LDA predicts that vanadium substituting for Ti in dititanium carbide (I4$_{1}$/amd) (1 in 16) has an electronic density of states near the Fermi level (within about 0.4 eV) of 0.571 states/eV per atom.

r2SCAN+rVV10 gives GaNiV$_{4}$C$_{2}$ (P$\bar{6}$m2) an electronic density of states near the Fermi level (within about 0.4 eV) of 0.587 states/eV per atom.

PBEsol predicts that Lu on a lattice site in platinum (I4/mmm) (1 in 36) has an electronic density of states near the Fermi level (within about 0.4 eV) of 1.370 states/eV per atom.

r2SCAN+SOC predicts that Ta substituting for Ti (site 1 of 3) in Ga$_{6}$Ti$_{10}$C (P$\bar{3}$1m) (3.33% Ta) has an electronic density of states near the Fermi level (within about 0.4 eV) of 0.822 states/eV per atom.

MS-PBEl predicts that Rh$_{4}$YSr$_{2}$Sb$_{3}$ (P$\bar{4}$m2) (remark: doubtful: the average over energy may be far from the value at the Fermi level itself, and can even change the other way) has an electronic density of states near the Fermi level (within about 0.4 eV) of 0.641 states/eV per atom.

r2SCAN+D3(BJ)-ATM gives TaVSn2Se8 (P-1) (remark: doubtful: the average over energy may be far from the value at the Fermi level itself, and can even change the other way) an electronic density of states near the Fermi level (within about 0.4 eV) of 0.364 states/eV per atom.

r2SCAN gives a neutral Ir-on-Li antisite in KLi6IrO6 (R-3m) (28-atom cell) an electronic density of states near the Fermi level (within about 0.4 eV) of 0.186 states/eV per atom, a spin polarisation in the vicinity of the Fermi level of -43.93 %, a total spin magnetic moment of the cell of 2 μ_B and a largest local magnetic moment (spin contribution) of 0.605 μ_B.

HISS gives Ta substituting for Nb in L12 NbRu3 (Pm-3m) (1 in 8) an electronic density of states near the Fermi level (within about 0.4 eV) of 0.796 states/eV per atom.

PBEsol gives Ni$_{3}$SrO$_{4}$ (Pm$\bar{3}$n) an electronic density of states near the Fermi level (within about 0.4 eV) of 0.535 states/eV per atom.

r2SCAN+SOC gives the neutral H interstitial in CuRh$_{3}$Ca$_{2}$Sb$_{4}$ (P$\bar{4}$m2) (30-atom cell) an electronic density of states near the Fermi level (within about 0.4 eV) of 0.485 states/eV per atom.

r2SCAN predicts that IrV$_{3}$TiZr (R3m) has an electronic density of states near the Fermi level (within about 0.4 eV) of 0.714 states/eV per atom, a G$_{Hill}$ of 77.92 GPa, a Young's modulus E in the Hill approximation of 206.0 GPa, a ΔE$_{mix}$ vs. R$\bar{3}$m Zr$_{2}$V$_{3}$Ir and R$\bar{3}$m Ti$_{2}$V$_{3}$Ir of 8.403 meV atom⁻¹, a ν (Hill average) of 0.322 and a longitudinal sound speed in the polycrystalline material of 5.895 km s⁻¹.

HSE06 gives Cd substituting for Mg in ZnRh$_{5}$Mg$_{2}$B$_{2}$ (P4/mbm) (1 in 8) an electronic density of states near the Fermi level (within about 0.4 eV) of 0.252 states/eV per atom.